formula & symmetry & system & theory & remark & result \\
\hline
NbS2 & - & neutral S vacancy in a sheet, 36-atom cell & DFT (PBE) & - & thickness t measured between outermost atomic centres 3.188 Å; mean outward relaxation of the nearest neighbours around the defect 0.251 Å; largest displacement magnitude among host-lattice atoms 0.615 Å \\
Cu1 Mg1 O3(0001) surface & R3̄ & 13.7 Å slab & DFT (r2SCAN) & - & average nearest-neighbor distance ⟨d_NN⟩ 1.905 Å; slab thickness between the outermost nuclei 11.36 Å; closest atom–atom distance 1.832 Å \\
Zn4S3Te & P3m1 & (11-20) surface, 7.8 Å film & DFT (r2SCAN) & doubtful: it includes the strain energy of another functional's geometry & surface energy γ 0.3 J/m² \\
orthorhombic tungsten monophosphide & - & - & rSCAN & - & DOS near E_F (about ±0.2 eV) 0.357 states/eV per atom \\
Al2 Rh1 Ru1 & P4/mmm & neutral rhodium-on-ruthenium antisite defect, 32 atoms per supercell, pure elements as reference & MACE-MPA-0 (machine-learned potential) & - & formation energy E_f -0.9 eV \\
Au1 In1(110) surface & P4/mmm & 5.3 Å slab & DFT (PBE) & - & surface energy γ 0.4 J/m² \\
Ge3Sn & C2/m & (110) surface, 8.0 Å film, hydrogen-capped & WC & - & electron affinity 3.5 eV \\
Nb1 O4 Ti1 & Imm2 & - & AM05 & doubtful & DOS near E_F (about ±0.4 eV) 0.512 states/eV per atom \\